* Rh2CoS4 (C2/m): r2SCAN+rVV10 bulk modulus 161 GPa
* MgGe4Te2 (R-3m): r2SCAN+rVV10 formation energy -0.24 eV/atom
* BC2N (Cm): DFT-r2SCAN density 2.19 g/cm³, energy above competing phases 178 meV/atom, cohesive energy 7.06 eV/atom
* Bi2Pb2O4Se (I4/mmm): evGW0 calculated band gap 1.54 eV
* MnCoNiGe (P42/mmc), (112) surface: RPBE adsorption energy of O by RPBE -0.20 eV, adsorption energy of C by RPBE 1.86 eV, adsorption energy of C less that of O by RPBE 2.06 eV
* SnH6C2P2O6 (R-3): r2SCAN+rVV10 density 2.50 g/cm³, energy above competing phases -7 meV/atom, cohesive energy 4.63 eV/atom
* Sr29La2O32 (I4/mmm), (105) surface: DFT-r2SCAN surface energy 0.93 J/m2
* Cu6Y4Cs3O4I13 (Pmma): DFT-PBEsol net magnetic moment 0.00 μB/atom
* Zn11Na2S12 (P-4m2): DFT-HSE06 calculated band gap 3.20 eV
* FeIr2 (Immm), neutral Ir vacancy, Ir-rich: DFT-r2SCAN formation energy 1.74 eV
* ScFe4Mn4Y3O16 (P1): DFT-r2SCAN volume 12.3 Å³/atom
* low-temperature Sn2Ni3(001) surface: DFT-r2SCAN adsorption energy of whole H2O in r2SCAN -0.23 eV